1. bare Cu(100) surface, ordered monolayer of the thiol C12H23F3S (R-SH → RS* + ½ H2, R = 12,12,12-trifluorododecyl), 4.51 molecules per square nanometre, with 2 in the computational cell: BEEF-vdW on rev-vdW-DF2 geometries (remark: this kind of calculation missed its lab check; without the metal adatoms that real thiolates bind; such changes were mostly too negative) change in work function on coating 0.43 eV